ωB97X-D3(BJ) run on the transition state of the gas-phase abstraction Ru(EtCp)(dmpd) + CH3 → Ru(cyclo[C(CH2CH2)CHCHCHCH])(dmpd) + CH4, doublet path; dmpd: 2,4-dimethylpentadienyl finished: modulus of the imaginary frequency ω‡ = 1854 cm^-1, net Hirshfeld charge on the first reactant moiety = 0.03 e, summed atomic spin populations Σρ_spin of the reactant 1 fragment = 0.51
ωB97X-D3(BJ) run on transition state of the gas-phase abstraction Cu(iPr-amd) + H → Cu(CH3CH(CH2)NC(CH3)NCH(CH3)CH3) + H2, doublet path; iPr-amd: N,N'-diisopropylacetamidinate finished: modulus of the imaginary frequency ω‡ = 1512 cm^-1, bond length d_Cu–H of the additional bond between the two reacting species = 1.59 angstrom, Cu-H Mayer bond order (extra bond between the reactants) = 0.55, net Hirshfeld charge on the first reactant moiety = 0.11 e, summed atomic spin populations Σρ_spin of the reactant 1 fragment = 0.95
ωB97X-D3(BJ) run on Si(OCH₃)₄ + Si₂H₆ → SiH(OCH₃)₃ + CH₃OSiH₂SiH₃ TS (ligand exchange, gas phase), reaction path with 2S+1 = 1 finished: modulus of the imaginary frequency ω‡ = 173 cm^-1, Si···Si separation in the additional bonding interaction between the two reactants = 2.79 angstrom, Mayer BO of the additional intermolecular Si-Si bond between the reactants = 0.12, net Hirshfeld charge on the first reactant moiety = 0.11 e
ωB97X-D3(BJ) run on the transition state of the gas-phase reaction CoCp(CO)2 + SiH(NH2)3 → CoH(CO)2 + Si(NH2)3(cyclo[CHCHCHCHCH]), singlet path; second reactant: a molecular model of a hydride on nitride; surface modeled: silicon nitride (remark: another of the model's groups binds in the highest saddle, which may lie too low) finished: modulus of the imaginary frequency ω‡ = 84 cm^-1, bond length d_Co–Si of the additional bond between the two reacting species = 2.45 angstrom, Co-Si Mayer bond order (extra bond between the reactants) = 0.38, bond length d_C–H of the additional bond between the two reacting species = 1.85 angstrom, C-H Mayer bond order (extra bond between the reactants) = 0.17, net Hirshfeld charge on the first reactant moiety = -0.04 e
ωB97X-D3(BJ) run on TiBr₄ + SiH₂Cl₂ → TiBr₃Cl + SiH₂BrCl TS (ligand exchange, gas phase), reaction path with 2S+1 = 1 finished: modulus of the imaginary frequency ω‡ = 133 cm^-1, net Hirshfeld charge on the first reactant moiety = 0.02 e
ωB97X-D3(BJ) run on IrF₆ + AlCl₃ → IrClF₅ + AlCl₂F TS (ligand exchange, gas phase), quartet path finished: modulus of the imaginary frequency ω‡ = 102 cm^-1, bond length d_F–Al of the additional bond between the two reacting species = 1.96 angstrom, F-Al Mayer bond order (extra bond between the reactants) = 0.44, net Hirshfeld charge on the first reactant moiety = -0.12 e, summed atomic spin populations Σρ_spin of the reactant 1 fragment = 2.01
ωB97X-D3(BJ) run on activated complex in the gas-phase protolytic reaction between MoF₆ and HI that yields MoF₅I and HF, reaction path with 2S+1 = 1 finished: modulus of the imaginary frequency ω‡ = 857 cm^-1, net Hirshfeld charge on the first reactant moiety = -0.10 e
ωB97X-D3(BJ) run on TaCl₅ + Si₂H₆ → TaHCl₄ + SiH₃SiH₂Cl TS (ligand exchange, gas phase), reaction path with 2S+1 = 1 finished: modulus of the imaginary frequency ω‡ = 160 cm^-1, bond length d_Ta–Si of the additional bond between the two reacting species = 3.22 angstrom, Ta-Si Mayer bond order (extra bond between the reactants) = 0.17, net Hirshfeld charge on the first reactant moiety = 0.02 e
ωB97X-D3(BJ) run on the transition state of the gas-phase reaction HN(CH3)2 + cyclo[OSiH2OSiH2OSiH2OSiH2] → CH3N(CH3)SiH2OSiH2OSiH2OSiH2OH, singlet path; second reactant: a molecular model of a siloxane ring of four Si; surface modeled: silica finished: modulus of the imaginary frequency ω‡ = 144 cm^-1, net Hirshfeld charge on the first reactant moiety = 0.37 e
ωB97X-D3(BJ) run on transition state of the gas-phase abstraction Cu(iPr-amd) + CH3 → Cu(CH3CH(CH3)NC(CH3)NC(CH3)CH3) + CH4, doublet path; iPr-amd: N,N'-diisopropylacetamidinate finished: modulus of the imaginary frequency ω‡ = 1313 cm^-1, bond length d_Cu–C of the additional bond between the two reacting species = 2.01 angstrom, Cu-C Mayer bond order (extra bond between the reactants) = 0.65, net Hirshfeld charge on the first reactant moiety = 0.14 e, summed atomic spin populations Σρ_spin of the reactant 1 fragment = 0.79
ωB97X-D3(BJ) run on the transition state of the gas-phase protolysis Ir(EtCp)(cod) + CH3OH → Ir(CH3O)(cod) + EtCpH, singlet path; EtCpH: 1-ethylcyclopentadiene, cod: 1,5-cyclooctadiene finished: modulus of the imaginary frequency ω‡ = 800 cm^-1, net Hirshfeld charge on the first reactant moiety = 0.05 e
ωB97X-D3(BJ) run on the transition state of the gas-phase silylation TiCpCl3 + SiH4 → Ti(SiH3)CpCl2 + HCl, singlet path finished: modulus of the imaginary frequency ω‡ = 381 cm^-1, net Hirshfeld charge on the first reactant moiety = 0.03 e
ωB97X-D3(BJ) run on transition state of the gas-phase reaction MoCp2 + SiH3OH → MoH(OSiH3)Cp2, triplet path; second reactant: a molecular model of a lone silanol, in its smallest model; surface modeled: silica finished: modulus of the imaginary frequency ω‡ = 843 cm^-1, net Hirshfeld charge on the first reactant moiety = 0.52 e, summed atomic spin populations Σρ_spin of the reactant 1 fragment = 1.85
ωB97X-D3(BJ) run on transition state of the gas-phase oxidative addition Ir(hfac)(CO) + NH3 → IrH(hfac)(NH2)(CO), singlet path; hfac: hexafluoroacetylacetonate finished: modulus of the imaginary frequency ω‡ = 1032 cm^-1, net Hirshfeld charge on the first reactant moiety = -0.02 e
ωB97X-D3(BJ) run on gas-phase transition state leading from Si(CH₃)₃(OCH₃) + Si(O)(OSiH₃)₃ to Si(CH₂)(CH₃)₂(OCH₃) + Si(OH)(OSiH₃)₃, doublet path; second reactant: a molecular model of a non-bridging oxygen, which is an Si-O radical; surface modeled: silica finished: modulus of the imaginary frequency ω‡ = 428 cm^-1, net Hirshfeld charge on the first reactant moiety = 0.17 e, summed atomic spin populations Σρ_spin of the reactant 1 fragment = 0.28
ωB97X-D3(BJ) run on saddle point for the gas-phase NiCl₂ + SiH₄ → Ni(SiH₃)Cl + HCl silylation reaction, triplet pathway finished: modulus of the imaginary frequency ω‡ = 441 cm^-1, bond length d_Ni–H of the additional bond between the two reacting species = 1.82 angstrom, Ni-H Mayer bond order (extra bond between the reactants) = 0.18, net Hirshfeld charge on the first reactant moiety = -0.06 e, summed atomic spin populations Σρ_spin of the reactant 1 fragment = 1.79
ωB97X-D3(BJ) run on gas-phase SiBr₄ + SiCl₃ → SiBr₃ + SiBrCl₃ abstraction transition state, on the doublet surface finished: modulus of the imaginary frequency ω‡ = 228 cm^-1, net Hirshfeld charge on the first reactant moiety = -0.02 e, summed atomic spin populations Σρ_spin of the reactant 1 fragment = 0.53
ωB97X-D3(BJ) run on the transition state of the gas-phase reaction Si(CH3)3(N(CH3)2) + C6H5OH → Si(CH3)3(OC6H5) + HN(CH3)2, singlet path; second reactant: a molecular model of a phenolic hydroxyl; surface modeled: an oxidised carbon mask, or a resist finished: modulus of the imaginary frequency ω‡ = 102 cm^-1, net Hirshfeld charge on the first reactant moiety = 0.33 e
ωB97X-D3(BJ) run on BBr₃ + SiH₃N(CH₃)₂ → BBr₂N(CH₃)₂ + SiH₃Br TS (ligand exchange, gas phase), reaction path with 2S+1 = 1 finished: modulus of the imaginary frequency ω‡ = 164 cm^-1, net Hirshfeld charge on the first reactant moiety = -0.08 e
ωB97X-D3(BJ) run on transition state of the gas-phase abstraction CuI + CH3 → Cu + CH3I, on the doublet surface finished: modulus of the imaginary frequency ω‡ = 291 cm^-1, bond length d_Cu–C of the additional bond between the two reacting species = 4.94 angstrom, Cu-C Mayer bond order (extra bond between the reactants) = 0.13, net Hirshfeld charge on the first reactant moiety = -0.01 e, summed atomic spin populations Σρ_spin of the reactant 1 fragment = 0.45
ωB97X-D3(BJ) run on gas-phase abstraction TS for SiH(CH₃)₃ + H → SiH(CH₂)(CH₃)₂ + H₂, on the doublet surface finished: modulus of the imaginary frequency ω‡ = 1419 cm^-1, net Hirshfeld charge on the first reactant moiety = 0.02 e, summed atomic spin populations Σρ_spin of the reactant 1 fragment = 0.60
ωB97X-D3(BJ) run on transition state of the gas-phase reaction Si(CH3)2(N(CH3)2)2 + SiCl(OSiH3)3 → SiCl(CH3)2(N(CH3)2) + Si(OSiH3)3(N(CH3)2), singlet path; second reactant: a molecular model of a chloride; surface modeled: silica finished: modulus of the imaginary frequency ω‡ = 156 cm^-1, net Hirshfeld charge on the first reactant moiety = 0.19 e
ωB97X-D3(BJ) run on the transition state of the gas-phase abstraction Al(CH3CH(CH3)O)(CH3)2 + OH → Al(CH3CH(CH3)O)(CH2)(CH3) + H2O, doublet path finished: modulus of the imaginary frequency ω‡ = 1195 cm^-1, bond length d_Al–O of the additional bond between the two reacting species = 1.87 angstrom, Al-O Mayer bond order (extra bond between the reactants) = 0.70, net Hirshfeld charge on the first reactant moiety = 0.09 e, summed atomic spin populations Σρ_spin of the reactant 1 fragment = 0.94
ωB97X-D3(BJ) run on the transition state of the gas-phase reaction Hf(CH3)2Cp2 + Si(OH)(OSiH3)3 → Hf(OSi(OSiH3)3)(CH3)Cp2 + CH4, singlet path; second reactant: a molecular model of a lone silanol; surface modeled: silica finished: modulus of the imaginary frequency ω‡ = 296 cm^-1, bond length d_Hf–H of the additional bond between the two reacting species = 2.25 angstrom, Hf-H Mayer bond order (extra bond between the reactants) = 0.14, net Hirshfeld charge on the first reactant moiety = 0.04 e